| Crystal | Symmetry | Case | Method | Remark | Interaction energy of the pair (negative for attraction) [eV] |
|---|---|---|---|---|---|
| Pt4Sc7Zn2Zr | C2/m, monoclinic | dopants close together | PET-MAD-S 1.6 (machine-learned potential) | - | 0.003 |
| Al7CoPd4 | Amm2, orthorhombic | mid pair | HSE06 | doubtful: it includes the strain energy of another functional's geometry | -0.058 |
| Cd5Hg2InS12Zn4 | P3m1, trigonal | mid pair | SevenNet-l3i5+D3(BJ) (machine-learned potential) | doubtful: the cells may differ in a second way, such as a distortion that only some of them made, so their differences needn't come from the stated change | 0.341 |
| C15Nb13Sc2Ta15 | Cm, monoclinic | distant dopant pair | PBEsol | doubtful: the reference from which the result counts may be unsound | -0.079 |
| Al4Mg2O11STi2 | P1, triclinic | dopants close together | r2SCAN | doubtful: the reference from which the result counts may be unsound | -0.806 |
| FeHg3Se9Zn5 | P31m, trigonal | mid pair | PBEsol | doubtful | 0.166 |
| Ir4Sn7Zn | Immm, orthorhombic | dopants close together | HSE06 | doubtful: it includes the strain energy of another functional's geometry | 0.132 |
| Ca2In4NO7 | P1, triclinic | distant dopant pair | PBE0 | doubtful: it includes the strain energy of another functional's geometry | -0.029 |
| HgIn9Ti4 | Pm, monoclinic | dopants close together | PET-MAD-S 1.6 (machine-learned potential) | - | 0.105 |
| Al3B4CGaN7 | P1, triclinic | mid pair | TM | doubtful: it includes the strain energy of another functional's geometry | -3.845 |
| In2K4O7PSc2 | Cm, monoclinic | dopants close together | PBEsol | - | -2.185 |
| Ca2Hf2Ge2O9Cl | P1 | far pair | HSE06 | doubtful: it includes the strain energy of another functional's geometry | -2.924 |
| ordered PtSe1.4S0.2Te0.4 | P-1, triclinic | distant dopant pair | HSE06+D3(BJ) | doubtful: it includes the strain energy of another functional's geometry | -0.011 |
| Al2In5Sb6Si | P1, triclinic | mid pair | r2SCAN | doubtful: the reference from which the result counts may be unsound | 0.170 |
| As14Be2Te19 | P1, triclinic | dopants close together | r2SCAN+D3(BJ) | doubtful: the cells may differ in a second way, such as a distortion that only some of them made, so their differences needn't come from the stated change | -2.152 |
| Sr4Mg2In6Al7Cd | P-42m | far pair | HSE06 | doubtful: it includes the strain energy of another functional's geometry | 0.142 |